1. ordered Mg$_{0.5}$Hg$_{0.5}$Te (I-42d), neutral vacancy on the Hg sublattice (V$_{Hg}$), Hg-rich regime: r2SCAN+rVV10 defect formation enthalpy ΔH$_{f}$ 2.2 eV
2. ordered Mg$_{0.6}$Hg$_{0.4}$Se (C2), neutral vacancy on the Se sublattice (V$_{Se}$), Se-rich regime: r2SCAN+rVV10 defect formation enthalpy ΔH$_{f}$ 2.4 eV
3. YCoBN (P4/nmm), neutral vacancy on the N sublattice (V$_{N}$), N-rich regime: r2SCAN defect formation enthalpy ΔH$_{f}$ 3.3 eV
4. Ba$_{2}$HfO$_{4}$ (I4/mmm), neutral vacancy on the O sublattice (V$_{O}$), O-rich regime: PBE0 defect formation enthalpy ΔH$_{f}$ 6.3 eV